DFT results

When Sb<sub>4</sub>S<sub>3</sub>Se<sub>3</sub> (space group Pm, No. 6) (biaxial ε<sub>∥</sub> = -1.2%, (001) plane) is calculated with PET-OMAD-S+D3(BJ) (machine-learned potential), the strain energy E<sub>s</sub> is 2.029 meV/atom and the average in-plane normal stress (+ tensile, − compressive) is -1.197 GPa.
We ran DFT (r2SCAN) on ThRh2Si2 (space group I4/mmm) (+2.4% biaxial strain in the (100) plane, other dimensions held) and found that its calculated electronic band gap is 0.0 eV.
When V<sub>2</sub>HF (space group P-4m2, No. 115) is calculated with MACE-MPA-0 (machine-learned potential) (remark: doubtful: it relaxed to a cell whose proportions differ from the given one's by over 8%; without LO-TO splitting), the maximum zone-center phonon frequency (no LO-TO splitting) is 1030 cm-1.
When Ta5MoN6 (space group P-6m2) (+2.4% biaxial strain in the (0001) plane) is calculated with vdW-DF-C09, the average volume per atom is 11 Å^3/atom.
We ran DFT (PBEsol) on Sc<sub>2</sub>FeO<sub>3</sub>S (space group P-6m2, No. 187) (spins antiparallel between neighbouring (0001) planes) and found that its mass density is 3.751 g/cm3 and its avg. NN distance r<sub>NN</sub> is 2.079 Å.
When Hf3W3Sb2 (space group R32) (on the lattice of Ti3W3Sb2) is calculated with DFT (PBE), the electronic density of states near the Fermi level (within about 0.2 eV) is 0.395 states/eV per atom.
We ran DFT (r2SCAN) on TiTa<sub>5</sub>Pt<sub>6</sub> (space group P2/m, No. 10) (at p = 12 GPa) and found that its cell length a is 5.615 Å, its b lattice parameter is 3.897 Å, its length of lattice vector c is 8.962 Å, its mass density is 19.13 g/cm3, its avg. NN distance r<sub>NN</sub> is 2.759 Å and its mean first-shell distance ⟨R⟩ for the Pt site is 2.876 Å.
When B<sub>5</sub>NP<sub>4</sub> (space group Cm, No. 8) is calculated with GFN1-xTB (tight binding), the conduction-band effective mass is 0.93 m0.